Simulation summary

At the r²SCAN+rVV10 level, Ta2FeCoSnSb [R3m] (temperature: 300) shows a κL,c(300 K) from DFT (r2SCAN) + phonon BTE of 24.71 W m⁻¹ K⁻¹.

At the r²SCAN level, Ca3HfSi2O9 [P21/c] shows a computed band-gap energy of 5.45 eV.